formula	symmetry	system	theory	remark	result
Mg3ZnCd2Se3Te3	Cm	-	HSE	-	hole conductivity effective mass (directional harmonic mean) 0.305 m₀; formation energy referenced to the R3m phases of MgCdSeTe and MgZnSeTe -0.963 meV per atom
LaAg<sub>4</sub>Sn	F-43m, cubic	-	r²SCAN	-	lattice parameter a 8.026 Å
TaRuFeAl	F-43m	neutral Fe-on-Ta antisite, 32-atom cell, from the pure elements	r2SCAN+rVV10	-	formation enthalpy 1.86 eV
Mg2PdAl	P63/mmc	(11-20) surface, 10.9 Å film	HSE	doubtful: it includes the strain energy of another functional's geometry	E<sub>surf</sub> 1.21 J/m^2
Hf<sub>3</sub>NbN<sub>4</sub>	R-3m, rhombohedral	(11-20) surface, 4.7 Å thick film	HSE	doubtful: it includes the strain energy of another functional's geometry	E<sub>surf</sub> 2.83 J/m^2
In<sub>3</sub>B<sub>2</sub>PAs<sub>4</sub>	Imm2, orthorhombic	(010) surface, 7.6 Å thick film	rev-vdW-DF2	-	work function 4.57 eV
Nb2Mo3Si10	Fmmm	(001) surface, 11.4 Å film	PET-OMat-S (machine-learned potential)	-	E<sub>surf</sub> 1.80 J/m^2
TiVC2	-	(11-20) film, about 7 Å thick (on the ordered crystal's own axes), with Ta for the outermost V	r²SCAN	-	N(E) within ~0.2 eV of E<sub>F</sub> 0.410 states/eV per atom
K2HfTaO6	Fm-3m	Y substituting for K, 1 in 8	r²SCAN	-	N(E) within ~0.4 eV of E<sub>F</sub> 0.361 states/eV per atom
Pt<sub>4</sub>CuAl<sub>3</sub>	Fmmm, orthorhombic	-	PET-OMAD-S (machine-learned potential)	-	Voigt–Reuss–Hill shear modulus 72.30 GPa; Hill Young's modulus E<sub>H</sub> 192.8 GPa; Poisson's ratio (Voigt–Reuss–Hill average) 0.333; aggregate compressional wave velocity V<sub>P</sub> 4.579 km/s; v<sub>t</sub> (polycrystal) 2.289 km/s; elastic Debye temperature θ<sub>D</sub> 317.9 K
Cu<sub>2</sub>ZnGeTe<sub>4</sub>	I-4, tetragonal	substitutional nickel impurity at the zinc site (NiZn), 1 in every 4 substituted	MS-PBEl	doubtful: the moment doesn't fit the electron count, so bands are partly filled on this k-mesh	cell spin magnetic moment 0.594 Bohr magnetons; largest atomic spin magnetic moment 0.299 Bohr magnetons
Ca<sub>2</sub>PdZn<sub>7</sub>	P-4m2, tetragonal	neutral zinc vacancy (VZn) (site 5 of 5), pure-element reservoirs, 30-atom supercell	AM05	doubtful: it includes the strain energy of another functional's geometry	formation enthalpy 1.21 eV
TlHSnF<sub>6</sub>	P1, triclinic	neutral thallium vacancy (VTl), simulation box of 36 atoms	GGA-PBEsol	-	average displacement of first-nearest-neighbor atoms away from the defect site 0.223 Å; largest atomic shift in the host crystal 1.125 Å
In<sub>5</sub>N<sub>2</sub>P<sub>3</sub>	Cm, monoclinic	(010) surface, 3.9 Å thick film	r²SCAN	-	E<sub>vac</sub> − E<sub>CBM</sub> 3.74 eV
Hf<sub>4</sub>Cr<sub>2</sub>CN<sub>5</sub>	P-3m1, trigonal	neutral nitrogen vacancy (VN) (next to 6 Cr), simulation box of 48 atoms	HSE	-	largest atomic spin magnetic moment 2.604 Bohr magnetons
Sc<sub>3</sub>Se<sub>2</sub>S<sub>2</sub>	C2/m, monoclinic	(110) surface, 7.0 Å thick film	r2SCAN-L	-	N(E) within ~0.2 eV of E<sub>F</sub> 0.373 states/eV per atom